r2SCAN-D4/SMD//B3LYP-D4 gives the aqueous cleavage of the Si-O bond of Si(OSiH3)F2-OSiH3 (a cluster model of SiO2) by HF with acetic acid (3 further explicit waters, etchant at 1 mol/L, its parts already together, associative path) (remark: this method missed its lab check; the change with temperature is unreliable) a log10 of the reaction rate per bond in 1/s from the Eyring equation at 80 °C with the preassociated etchant complex at 1 M of 6.0.